Computed values

PBEsol predicts that Pb2CrSbO6 (C2/m) (remark: without LO-TO splitting) has a top optical phonon of 684 cm-1.
HSE06 predicts that Na2TlInBr4 (P2/m) (+3% [100] uniaxial strain) (remark: without LO-TO splitting) has a top optical phonon of 140 cm-1.
N12 gives HfSn2O6 (P-31m) (-1.2% uniaxial strain along [0001]) (remark: without LO-TO splitting) a top optical phonon of 721 cm-1.
PBEsol gives Sr4CdCuP2As2 (Pm) (remark: without LO-TO splitting) a top optical phonon of 346 cm-1.
HSE06 predicts that Pd5In (P-62m) (remark: without LO-TO splitting) has a top optical phonon of 205 cm-1.
SevenNet-l3i5 (machine-learned potential) predicts that Li2YRhO4 (P2/m) (remark: without LO-TO splitting) has a top optical phonon of 515 cm-1.
PBEsol predicts that KScSeTe (R3m) (remark: without LO-TO splitting) has a top optical phonon of 259 cm-1.
MACE-MPA-0 (machine-learned potential) gives SrLaIr (Cmcm) (in the SrLaCo lattice) (remark: without LO-TO splitting) a top optical phonon of 125 cm-1.
PET-MAD-S 1.6 (machine-learned potential) predicts that LaY2Sn (P4/mmm) (remark: without LO-TO splitting) has a top optical phonon of 142 cm-1.
HSE06 predicts that Hf2CrPd (Fm-3m) (remark: without LO-TO splitting) has a top optical phonon of 217 cm-1.
r2SCAN gives ordered Sn0.2Si0.4Ge0.4 (Cm) (at 1.5 GPa) (remark: without LO-TO splitting) a top optical phonon of 411 cm-1.
PBEsol predicts that ordered AgFeSe0.5Te1.5 (C2) (remark: not the ground state; without LO-TO splitting) has a top optical phonon of 281 cm-1.
PBEsol gives SrTiPt2Ga (I-4m2) (-1% biaxial strain in the (001) plane) (remark: without LO-TO splitting) a top optical phonon of 251 cm-1.
PET-OMat-S (machine-learned potential) gives NbRu2Pt (P4/mmm) (under +3.38% shear between [100] and [001]) (remark: without LO-TO splitting) a top optical phonon of 211 cm-1.
MACE-MPA-0+D3(BJ) (machine-learned potential) gives Sn3GeS2Se6 (P3m1) (-0.8% biaxial strain in the (0001) plane) (remark: without LO-TO splitting) a top optical phonon of 320 cm-1.
r2SCAN predicts that BaSr2CaO4 (Cmmm) (remark: without LO-TO splitting) has a top optical phonon of 436 cm-1.